First-principles data

| formula | space group | system | method | remark | result |
|---|---|---|---|---|---|
| TaNb2Mo2Si10 | Fmmm | (001) surface, 11.4 Å film | r2SCAN | - | workfunction 3.77 eV |
| SrZn | - | (001) film, about 12 Å thick, with Cd for the outermost Zn | HSE06 | - | density of states within about 0.2 eV of the Fermi energy 0.695 states/eV per atom |
| (10-10)-oriented GaZn2Y3 surface | P-3m1 | 8.6 Å film | vdW-DF | - | density of states within about 0.2 eV of the Fermi energy 1.069 states/eV per atom |
| (10-11)-oriented Co6Nb4Ta3 surface | R-3m | 12.6 Å film | PET-OMat-S (machine-learned potential) | - | E_surf 2.57 J m⁻² |
| Al6NiRhCo4 | Imm2 | - | v2-sregTM | - | theoretical VBM–CBM gap 0.00 eV |
| (110)-oriented Fe3RuTi4 surface | P4/mmm | 4.2 Å film | PBEsol | - | density of states within about 0.2 eV of the Fermi energy 1.234 states/eV per atom |
| Zr2HfS3Se3 | R3 | 2D sheet, 2 layers | r2SCAN+D3(BJ) | doubtful | CBM depth below vacuum 5.20 eV |
| V2HfO6 | C2/m | - | MACE-MPA-0 (machine-learned potential) | - | compression modulus 118 GPa |